Simulation summary

HSE06 hybrid DFT predicts that CuAg2C3N3S3 in Cm has a calculated band gap of 3.3 eV. HSE06 hybrid DFT gives TlInTeS4 in I-4 a calculated band gap of 1.9 eV. r2SCAN meta-GGA predicts that HgGa4P4Se in R3m (+1.5% biaxial strain in the (0001) plane) has a calculated band gap of 1.2 eV. HSE06 hybrid DFT predicts that RuIn3 in P4_2/mnm has a calculated band gap of 0.6 eV. r2SCAN meta-GGA predicts that BaZrP2 in R-3m has a calculated band gap of 0.0 eV. r²SCANh gives CsTlPb2Cl6 in R3 a calculated band gap of 3.7 eV. HSE06 hybrid DFT predicts that Pb3CdTe4 in C2/m has a calculated band gap of 0.8 eV. HSE06 hybrid DFT predicts that CaGeTe2 in Pm has a calculated band gap of 1.3 eV. HSE12s gives ScCuIn in F-43m a calculated band gap of 0.0 eV. HISS gives Ba4Au2AsP in P2/m a calculated band gap of 1.2 eV. HISS predicts that MoAl2 in Pmmn has a calculated band gap of 0.0 eV. Measurements on MoAl2 (phase not stated) find a band gap of 0 eV (metallic, no gap). HSE06 hybrid DFT predicts that Zn2CdHgS3Se in Pm (-2.4% biaxial strain in the (001) plane) has a calculated band gap of 1.5 eV. DD-PBE0 gives BiSnSbTe4 in R3m a calculated band gap of 0.4 eV. DFT-LDA gives La2AlNiO6 in C2/m a calculated band gap of 0.0 eV. PBEsol+DMFT gives TiPdGe in F-43m a calculated band gap of 0.6 eV. HSE12s gives Sn3GeO8 in P-4m2 (at 2.5 GPa) a calculated band gap of 3.6 eV.